First-principles data

Compound  System  Method  Remark  E_TS (ref. neutral passivated site + h⁺ at the Si VBM) [eV]  Relative energy of the final state, referenced to the neutral passivated site and a Si VBM hole [eV]
•Si≡Si3 defect near the HfO2/Si(001) interface  0.6 Å into the Si from interface 1, the upper (001) face of Si against HfO2, total charge +1, reaction: Si-H → bare Si + H in a nearby bond  r2SCAN  one path at one site in one model; the same calculation in HSE06 missed its lab check  2.27  1.34